Formula & Space group & System & Theory & Closest He-Ta contact [angstrom] & off-centre distance of helium from the closest ideal nitrogen site (vacated) [angstrom] \\
\hline
Ta2N & P-31m & He bound to the N vacancy, energetically most favorable N site, He adjacent to 3 Ta & r²SCAN & 1.92 & 1.07 \\